Calculated properties

Task: estimate the HSE result for the (101) surface of TaRh [P4/mmm] (18.2 Å film) (remark: doubtful: it includes the strain energy of another functional's geometry).
Answer: surface energy σ 2.42 J/m^2